{"compound": "a-Y40O60 (at.%)", "system": "C interstitial defect, averaged over sites", "method": "r2SCAN", "remark": "the same calculation in HSE06 failed its lab check; a learned potential made the glass", "charge-state transition level (4+/3+) referenced to the VBM [eV]": 2.52, "charge-state transition level (3+/2+) referenced to the VBM [eV]": 1.06, "charge-state transition level (2+/+) referenced to the VBM [eV]": 2.85, "charge-state transition level (+/0) referenced to the VBM [eV]": 2.90, "charge-state transition level (0/-) referenced to the VBM [eV]": 2.54, "charge-state transition level (-/2-) referenced to the VBM [eV]": 2.88}
{"compound": "a-(HfO2)0.505(SiO2)0.419(Al2O3)0.075", "method": "r2SCAN with HSE06's shift", "remark": "a learned potential made the glass", "calculated optical band gap E_g from the Tauc plot [eV]": 6.009, "refractive index (633 nm)": 1.790}
{"compound": "amorphous Si56Ti21Ca13B10 oxide", "method": "r2SCAN+rVV10", "remark": "a learned potential made the glass; this method failed its lab check; its conductivities tend to be low", "AF thermal conductivity at 600 K [W/(m·K)]": 0.951}
{"compound": "a-Na22.22Si22.22O55.56 (at.%)", "system": "vanadium at the Si position", "method": "HSE06", "remark": "this method failed its lab check; a learned potential made the glass; HSE06 spreads holes too much in silica", "σ of ε(+1/0) − E_VBM over sites [eV]": 0.38, "σ of ε(0/-1) − E_VBM over sites [eV]": 0.57}
{"compound": "a-(SiO2)0.76(MgO)0.24", "method": "r2SCAN", "remark": "a learned potential made the glass", "static dielectric constant ε_0": 4.914}
{"compound": "a-(SiO2)0.67(CaO)0.33", "method": "r2SCAN+rVV10", "remark": "a learned potential made the glass", "density (d) [g/cm³]": 2.645, "Young modulus [GPa]": 72.314, "average cation coordination number": 4.625, "average nearest-neighbor bond length [Å]": 1.939, "ΔE_f [eV per atom]": -3.127}
{"compound": "amorphous Hf2Si2O5N2", "system": "C on N's site", "method": "HSE06", "remark": "this method missed its lab check in oxides; a learned potential made the glass", "trap level σ over sites (vertical transition +2 → +1, energies from E_v) [eV]": 0.30, "trap level σ over sites (vertical transition +1 → +2, energies from E_v) [eV]": 0.42, "trap level σ over sites (vertical transition 0 → +1, energies from E_v) [eV]": 0.15, "trap level σ over sites (vertical transition 0 → -1, energies from E_v) [eV]": 0.33, "trap level σ over sites (vertical transition -1 → 0, energies from E_v) [eV]": 0.24}
{"compound": "amorphous Co82Zr7B6P5", "method": "r2SCAN", "remark": "a learned potential made the glass; some cells are partly ordered", "c_v (harmonic, 100 K) [J/(g K)]": 0.230, "c_v (harmonic, 150 K) [J/(g K)]": 0.311, "c_v (harmonic, 200 K) [J/(g K)]": 0.355, "c_v (harmonic, 250 K) [J/(g K)]": 0.380, "c_v (harmonic, 300 K) [J/(g K)]": 0.396, "c_v (harmonic, 400 K) [J/(g K)]": 0.413}
{"compound": "a-(HfO2)0.52(TiO2)0.48", "method": "r2SCAN+rVV10", "remark": "a learned potential made the glass", "amorphous limit of thermal conductivity (Cahill–Pohl) at 300 K [W/(m·K)]": 0.97, "high-temperature limit of the Cahill-Pohl minimum thermal conductivity [W/(m·K)]": 1.1, "longitudinal wave velocity [km/s]": 5.06, "v_T [km/s]": 2.55}
{"compound": "a-(Al2O3)0.389(ZrO2)0.542(HfO2)0.069", "method": "r2SCAN+rVV10", "remark": "a learned potential made the glass", "c_v (harmonic, 100 K) [J/(g K)]": 0.181, "c_v (harmonic, 150 K) [J/(g K)]": 0.301, "c_v (harmonic, 200 K) [J/(g K)]": 0.402, "c_v (harmonic, 250 K) [J/(g K)]": 0.482, "c_v (harmonic, 300 K) [J/(g K)]": 0.542, "c_v (harmonic, 400 K) [J/(g K)]": 0.623}
{"compound": "a-In17Ag5As21Se57", "method": "r2SCAN+rVV10", "remark": "a learned potential made the glass", "c_v (harmonic, 100 K) [J/(g K)]": 0.213, "c_v (harmonic, 150 K) [J/(g K)]": 0.249, "c_v (harmonic, 200 K) [J/(g K)]": 0.266, "c_v (harmonic, 250 K) [J/(g K)]": 0.274, "c_v (harmonic, 300 K) [J/(g K)]": 0.279, "c_v (harmonic, 400 K) [J/(g K)]": 0.284}
{"compound": "amorphous Hf48La29Al23 oxide", "method": "r2SCAN+rVV10", "remark": "a learned potential made the glass; this method failed its lab check; its conductivities tend to be low", "Allen–Feldman (AF) thermal conductivity at T = 300 K [W/(m·K)]": 0.752, "heat diffusivity at 300 K [mm²/s]": 0.321}